DFT results

Mg4Zn3O7 [R-3m], +2.25% uniaxial strain along [0001], other dimensions held
functional: DFT (LDA)
theoretical bandgap energy: 2.45 eV

TaNbMo₂Ir₄Si₄ [Pm, #6]
functional: rSCAN
DOS near EF (about ±0.4 eV): 0.400 states/eV per atom
degree of spin polarisation around EF: 2.88 %
largest on-site spin moment: 0.598 μB

Sn2GeSi3N8 [Pm]
functional: DFT (PBE)
theoretical minimum direct band gap: 1.866 eV

Sr₃CoIrO₆ [C2/c, #15]
functional: PBE+U
formation enthalpy: -2.33 eV per atom